Simulation summary

Formula, System, Method, Remark, "Reactive chemisorption energy, gas-phase reference (negative = exothermic) [eV]"
"acetylacetone (enol) adsorbed on AlN(10-10), with one NH2 on each top Al and one H on each top N", "coverage 1.08 per nm², reacted: split into C5H7O2 (unbound) and H (on N), 1 O-H bond opened", rev-vdW-DF2//r²SCAN+rVV10, not checked against measurements; other products may be lower, -1.06
"GaMe3 adsorbed on fluorinated α-Al2O3(0001), with 5.1 terminal F and 5.1 bridging F per nm²", "coverage 0.73 per nm², reacted: split into GaC2H6 (on F) and CH3 (on Al), 1 Ga-C bond opened", HSE06-D3//r²SCAN+rVV10, not checked against measurements; other products may be lower, -1.81
hydroxylated wurtzite ZnO(0001) (5.6 bridging OH per nm²) with adsorbed HCOOH, "coverage 0.92 per nm², reacted: split into OH (on Zn) and CHO (on O and Zn), 1 C-O bond opened", rev-vdW-DF2//r²SCAN+rVV10, not checked against measurements; the slab has an unscreened polarization field; other products may be lower, -1.91
F2 on clean GaN(10-10), "coverage 1.01 per nm², reacted: split into 2 × F (on Ga), 1 F-F bond opened", ωB97M-V//r²SCAN+rVV10, not checked against measurements, -5.57